First-principles data

r2SCAN predicts that a free-standing wire, 0.74 nm across and running along [10-10], of Ni2Al3 [P-3m1, #164] (22-atom Al14Ni8 repeat unit, axial transport at 300 K) (remark: not checked against measurements; partly reconstructed from the ideal cut; a lower structure may have been missed; gapped, so only thermal carriers conduct and the value is very unsure) has a ballistic conductance of 0.431 G₀, a ballistic electrical conductance divided by cross-section area of 0.0780 ×10¹⁵ S/m², a ballistic G/A as a fraction of the bulk value of 0.135 and a (σ/τ)/(σ/τ)_bulk at equal constant τ of 0.0359.

RPBE gives RuSi [Pm-3m, #221] (fully relaxed (112)[11-1] shear deformation) (remark: not checked against measurements; in r2SCAN an instability sets in before the peak) an engineering shear strain γ_m corresponding to the stress maximum of 24.5 %.

r2SCAN ΔSCF on r2SCAN+rVV10 geometries gives an N atom (in a molecule with no bond to the surface; bonded to N and C) of intact adsorbed benzotriazole on Ru(0001), with a full layer of H in fcc hollows (coverage 0.99 per nm²) (remark: not checked against measurements) an initial-state part of the N 1s shift (relative to N bonded to N and C in gaseous benzotriazole, after adding the adsorbate-free surface's work function) of 0.45 eV.

r2SCAN+rVV10 gives a ferroelectric Pca2_1 Hf0.5Zr0.5O2(001) film sandwiched between W(110) electrodes under short-circuit conditions (8 cation planes thick, ordered alloy, bcc W strained to fit the film, single domain, polarization counted from cubic fluorite, with Ga in place of all the outermost cations and 1/2 O removed for each outermost cation at its top interface, at the top electrode) (remark: this method missed its lab check; an interface reacted; includes any change in the interface's bonding) an electron barrier change ΔΦ_n upon polarization switching (away from the electrode minus toward it) of 1.04 eV and an effective screening length λ_eff of 0.090 Å.

r2SCAN + T-matrix and Boltzmann transport gives a Mn atom occupying a Ga lattice site in GaSb (charge state -1, 5 unpaired electrons, free-carrier scattering neglected, defect concentration 1 × 10²⁰ cm⁻³) (remark: this method missed its lab check on dopants that give free carriers; leaves out scattering by the defect's spin or reorientation) a mean phonon-defect scattering rate at 0.5 THz (mass perturbation only) of 0.00085 ns⁻¹, a mean phonon-defect scattering rate at 1 THz (mass perturbation only) of 0.019 ns⁻¹, a mean phonon-defect scattering rate at 1.5 THz (mass perturbation only) of 0.30 ns⁻¹, a mean phonon-defect scattering rate at 2 THz (mass perturbation only) of 1.1 ns⁻¹ and a mean phonon-defect scattering rate at 3 THz (mass perturbation only) of 0.13 ns⁻¹.

harmonic transition-state theory on r2SCAN+rVV10//rev-vdW-DF2 predicts that the reaction N2H4* → 2 NH2* on Rh(211) precovered with 1.7 (MeCp) per nm² (1.78 nm² cell) (remark: the same calculation in rev-vdW-DF2 missed its lab check on clean surfaces' barriers; the layer has a lower arrangement that the search missed; any barrier to entering the layer is left out; the slab's lower magnetic state isn't used) has a log10(reaction probability per collision from the gas) at 300 °C, site blocking by the layer ignored of 0.0.

LAK on r2SCAN geometries gives P-4m2 GaAlAs2 with 6.8×10²⁰ Se atoms/cm³ occupying 3.12% of the As positions (ordered alloy phase, periodic dopants in the neutral charge state, undoped r2SCAN lattice vectors, spin-orbit effects omitted) (remark: the same calculation in HSE06 missed its lab check; the sampled k-points may miss some valleys) an optical gap widening in a charged cell of the undoped host with as many extra electrons and a uniform positive background of 0.248 eV, an electron optical effective mass (undoped host, same electron concentration, jellium background) of 0.354 m0 and an unscreened Drude plasma energy with the dopants replaced by jellium at the same free-electron density of 1.63 eV.

r2SCAN on HSE06 geometries predicts that a substitutional As atom adjacent to a substitutional Be atom in C [Fd-3m, #227] (charge 0, spin 1/2, about C3v symmetry, nucleus: C with 4 C at 1.53 to 1.56 Å, 3.73 Å from the atom with the most spin, mean of 3 alike) has a spin density integrated over the atom's Voronoi cell of 0.027 electrons.

r2SCAN on HSE06 geometries predicts that a B atom occupying an Al lattice site adjacent to a Hf atom occupying an Al lattice site in AlN (charge 0, spin 1/2, about C1 symmetry, nucleus: Al with 4 N at 1.89 to 1.90 Å, 5.33 Å from the atom with the most spin) has a quadrupole coupling constant C_Q(²⁷Al) of 1.44 MHz and a spin density integrated over the atom's Voronoi cell of 0.011 electrons.

PBEsol ΔSCF on r2SCAN+rVV10 geometries predicts that a C atom (in a molecule with no bond to the surface; bonded to 3 H and N; one of 6 alike) of intact adsorbed HfCp(NMe2)3 on NH2/NH-terminated β-Si3N4(0001) with 6.0 NH2 nm⁻² and 6.0 NH nm⁻² (adsorption density 0.67 nm⁻²) (remark: its lab check passed, but had no case like this) has a C 1s binding energy (referenced to the vacuum level of the adsorbate-free surface, calibrated to one measured line) of 290.14 eV.

RPBE ΔSCF on r2SCAN+rVV10 geometries gives a surface Pt atom (bonded to 9 Pt, and to N of the adsorbate; 0.2 Å above the adsorbate-free surface's top heavy atom; one of 2 alike) beside the adsorbed product of the step SiMe3* → SiMe2* + Me* (earlier: SiMe3(NMe2) dissociates at its bond to NMe2) on bare Pt(111) (coverage 0.94 per nm²) (remark: its lab check passed, but had no case like this; the program warned about the relaxation's electronic state; the product may have lower forms) an E_B(Pt 4f7/2) (E_F = 0, calibrated to one experimental line) of 71.28 eV and a ΔE_B(Pt 4f7/2) relative to the substrate line of 0.22 eV.

PBEsol predicts that Al:HfO2 in the non-polar Pbcn phase, with Al on 12.5% of cation sites and compensating V_O on 3.12% of O sites (on a (001) polar-phase template at 0% epitaxial strain, in its own energetically favored orientation, one Hf28Al4O62 quasirandom configuration) (remark: not checked against measurements) has a shortest pseudocubic lattice parameter of 4.976 Å, an intermediate axis length of the pseudocubic unit cell of 5.243 Å and a length of the longest pseudocubic cell edge of 5.534 Å.

r2SCAN ΔSCF on r2SCAN+rVV10 geometries gives a C atom (in C2H7GaNO; bonded to 3 H and N; one of 2 alike) of the adsorbed product of the step O-Ga(NMe2)2* + H2O → O-Ga(NMe2)(OH)* + HNMe2 (earlier: Ga(NMe2)3 monomer binds at O-H and loses NMe2 as HNMe2) on hydroxylated wurtzite ZnO(0001), with 5.6 bridging OH per nm² (coverage 0.92 per nm²) (remark: its lab check passed, but had no case like this; the slab has an unscreened polarization field; the slab's own field lowers the top's lines by roughly 0.2 eV against the substrate's; the product may have lower forms) a C 1s binding energy (referenced to the vacuum level of the adsorbate-free surface, calibrated to one measured line) of 288.83 eV.

HSE06 predicts that a Co atom occupying a Ti lattice site in tetragonal SrTiO3 [I4/mcm, #140] (charge +1, spin 1, about C1 symmetry, nucleus: Co with 6 O at 1.75 to 1.99 Å, part of the defect and with the most spin) (remark: transition-metal guests' couplings missed their lab check; a lower, rearranged state exists; some of the distortion may be the host's own; the orbital term is left out, and may be large) has a smallest-magnitude principal value of the ⁵⁹Co hyperfine tensor of 46.2 MHz, an intermediate-magnitude principal value of the ⁵⁹Co hyperfine tensor of -152 MHz, a ⁵⁹Co principal hyperfine coupling constant of largest magnitude of -156 MHz and a cobalt-59 Fermi contact coupling due to core polarisation of -230 MHz.

r2SCAN+rVV10 predicts that a single Cu adatom at a triangular-microfacet step edge (B step) on the (0001) face of Mg (remark: this method missed its lab check on metal adatoms; the adatom is metastable, as it's lower once it enters or rearranges the surface) has an adatom adsorption energy at the lower step edge, referenced to the isolated atom (negative if bound) of -3.470 eV.

PBEsol (partly with r2SCAN force constants) + T-matrix and Boltzmann transport predicts that O on Ge's site in zinc-blende GeSi [F-43m] (ordered model, charge -1, 1 unpaired electron, O relaxed off the site, like an interstitial beside a vacancy, no free-carrier scattering, 1e20 defects/cm³, 300 K, relaxation-time approximation) (remark: the same calculation in r2SCAN missed its lab check on dopants that give free carriers; leaves out scattering by the defect's spin or reorientation; from a small supercell, whose images affect the defect strongly; the real, disordered material conducts heat much less well; rough, as an atom is too loosely held to be harmonic; the force constants are rough) has a vibrational frequency below which modes carry 50% of the phonon heat flux of 1.0 THz and a phonon mean free path Λ corresponding to a normalized cumulative thermal conductivity of 50% of 700 nm.